Calculated properties

formula & symmetry & system & method & V/N [Å³ per atom] \\
\hline
InSbO$_3$ & No. 160 & P = 4.5 GPa & r2SCAN & 15 \\
MnRh$_2$Al$_3$ & No. 123 & - & PET-OMat-S (machine-learned potential) & 13 \\
SrPtO3 & Imma & - & r2SCAN+D3(BJ)-ATM & 12 \\
ZrTi$_4$VN$_6$ & No. 156 & - & optPBE-vdW & 10 \\
Al4SbAs3 & P21 & - & PBEsol & 22 \\
GaAl$_3$AsBi$_3$ & No. 156 & - & optB88-vdW & 31 \\
LuTi$_2$Ga$_4$ & No. 139 & - & r2SCAN+D3(BJ)-ATM & 17 \\
Pb$_3$ZnSe$_4$ & No. 38 & - & HSE06 & 28 \\